Simulation summary

Calculations on Ru (Fm-3m) with DFT-r2SCAN yield a bulk modulus of 335 GPa. In experiments on Ru (hcp, P63/mmc), the bulk modulus is 320.8 GPa. Calculations on HgPb6Se7 (I4/mmm) with GFN1-xTB (tight binding) yield a bulk modulus of 90 GPa. Calculations on ordered Cd0.5Hg0.5S0.25Se0.75 (P3m1) with DFT (LDA) yield a bulk modulus of 59 GPa. Calculations on Ca2Cu2BiAs (P-6m2) with PET-OMAD-S (machine-learned potential) yield a bulk modulus of 55 GPa. With PET-MAD-S 1.6 (machine-learned potential), we obtain for ordered Ba1.5Sr1.5Zn (Immm) a bulk modulus of 13 GPa. With PET-OMat-S (machine-learned potential), we obtain for HfMoN3Nb (P312) a bulk modulus of 284 GPa. With MACE-MPA-0+D3(BJ) (machine-learned potential), we obtain for La2NaS6Ta (P2_1/c) a bulk modulus of 66 GPa. With PET-OMat-S (machine-learned potential), we obtain for HfZrRh2As2 (P-4m2) a bulk modulus of 140 GPa. With BEEF-vdW, we obtain for Mg2CdSnTe4 (P2/m) a bulk modulus of 41 GPa. With PET-OMAD-S (machine-learned potential), we obtain for HgMg5S2Se2Te2 (P1) a bulk modulus of 45 GPa. With DFT-PBEsol, we obtain for AsCsLi2 (Pmmn) a bulk modulus of 20 GPa. With DFT-r2SCAN, we obtain for Te (P3_121) a bulk modulus of 16 GPa. Measurements on it find a bulk modulus of 23 GPa (298 K). Calculations on F5InSn (Immm) with SevenNet-0 (machine-learned potential) yield a bulk modulus of 33 GPa. With BEEF-vdW, we obtain for Sr4Zr3PbO12 (Im-3m) a bulk modulus of 137 GPa. Calculations on Bi8Pd3Rh (C2/m) with DFT-PBEsol yield a bulk modulus of 64 GPa. Calculations on Mo3S3Se2Te (Cm) with HSE06+D3(BJ) yield a bulk modulus of 68 GPa. Calculations on B2CaGeO6 (R-3) with PET-OMat-S (machine-learned potential) yield a bulk modulus of 125 GPa. Calculations on AuMoV2 (P4/nmm) with MACE-MPA-0 (machine-learned potential) yield a bulk modulus of 204 GPa. With DFT-HSE06, we obtain for ScRhCuMg (F-43m) a bulk modulus of 106 GPa. Calculations on CdHg2In3Sb3Se3 (Cm) with MACE-MPA-0 (machine-learned potential) yield a bulk modulus of 39 GPa. With PET-MAD-S 1.6 (machine-learned potential), we obtain for Ag2Ga3PdSr3Zn3 (Cm) a bulk modulus of 49 GPa. With PET-OMat-S (machine-learned potential), we obtain for Hf2KN3 (P-3m1) a bulk modulus of 131 GPa. With MACE-MPA-0 (machine-learned potential), we obtain for Al5Co4Nb (P4/mmm) a bulk modulus of 187 GPa. With DFT-PBEsol, we obtain for Cu7P (Fm-3m) a bulk modulus of 162 GPa. With DFT-PBEsol, we obtain for BaPdGa (P-6m2) a bulk modulus of 52 GPa. Calculations on O4ScTa (Cmmm) with DFT (LDA) yield a bulk modulus of 219 GPa. Calculations on NNi2Si2Sr (I4/mmm) with DFT-PBEsol yield a bulk modulus of 136 GPa. With rigid-ion Morse (force field), we obtain for Ge2O6Ti (P-31m) a bulk modulus of 242 GPa. Calculations on As2CaLi4 (R-3m) with PET-OMat-S+D3(BJ) (machine-learned potential) yield a bulk modulus of 45 GPa. Calculations on AgCuSe4SiZn (I-4) with PET-OMat-S (machine-learned potential) yield a bulk modulus of 57 GPa. With DFT-PBEsol, we obtain for Al2SeTe3Zn (P1) a bulk modulus of 36 GPa. Calculations on BaInLaZn3 (P3m1) with MACE-MPA-0 (machine-learned potential) yield a bulk modulus of 36 GPa.